First-principles data

* amorphous InGaZnO4 of low density (5.24 g/cm³), O atom (bonded to 2 In and 1 Zn; 2.01 Å from the defect) at an O vacancy holding one H (charge +1; as H on metal; the missing O was bonded to 2 In, 1 Ga and 1 Zn; nearest metals Ga at 1.8 Å, Zn at 2.0 Å, In at 2.5 Å, In at 3.1 Å and In at 3.7 Å): HSE06 on r2SCAN geometries (remark: such values missed their lab check; a learned potential made the glass) ¹⁷O quadrupolar coupling constant C_Q 5.46 MHz